When a Si atom (bonded to 4 F, and to N of the surface) of intact adsorbed SiF4 on NH2- and H-passivated Si(100)-2×1 (one of each per dimer, NH2 lining one side of the row and H the other) (coverage 0.85 per nm²) is calculated with r²SCAN+rVV10, the smallest bonded Si–F distance is 1.60 Å, the max. Si-F bond distance is 1.61 Å, the silicon–nitrogen bond distance to the surface is 2.00 Å and the vertical distance above the highest heavy atom of the adsorbate-free surface is 0.9 Å.